First-principles data

Within SevenNet-l3i5 (machine-learned potential), ordered RuGe₀.₅Si₀.₅ (Fm3̄m) is found to have a shear modulus (Hill average) of 31.00 GPa, a Young's modulus (Hill average) of 89.29 GPa, an elastic constant C11 of 316.4 GPa, an elastic constant C12 of 213.9 GPa, an elastic constant C44 of 21.88 GPa and a Poisson's ratio (Hill average) of 0.440.
Within GGA-PBE, Pb4Zn2SeTe5 (Pm) (-0.5% uniaxial strain along [100]) is found to have a lattice constant a of 7.740 Å, a lattice constant b of 4.463 Å, a lattice constant c of 12.35 Å, a density of 6.719 g/cm³, a mean distance to the nearest neighbour of 2.847 Å and a shortest distance from Se to its first shell of neighbours of 2.933 Å.
HfZr₂TiSi₄ (Pm) was studied in revTPSS (remark: doubtful: it includes the strain energy of another functional's geometry), where its formation energy equals -0.98 eV/atom.
Within GGA-PBEsol, tetragonal tungsten(VI) oxide (P4/nmm) (-3% (110) biaxial strain) (remark: without LO-TO splitting) is found to have a highest zone-center phonon of 1139 cm-1.
C14 ZrCr₂ was studied in GGA-PBEsol, where its theoretical band gap equals 0.00 eV.
Within GGA-PBE, pyrochlore lead antimonate is found to have a formation energy of -1.30 eV/atom.
Within rev-vdW-DF2, CuFeSeTe (Pmm2) (+0.8% (001) biaxial strain) is found to have a lattice constant a of 3.914 Å, a lattice constant b of 3.916 Å, a lattice constant c of 5.667 Å, a density of 6.232 g/cm³, a mean distance to the nearest neighbour of 2.463 Å and a shortest distance from Se to its first shell of neighbours of 2.419 Å.
Within SevenNet-0 (machine-learned potential), ordered Sn₀.₂₅Si₀.₇₅ (P4̄m2) (+2% (110) biaxial strain) is found to have a lowest optical phonon at the zone centre (negative if imaginary) of 124.0 cm⁻¹.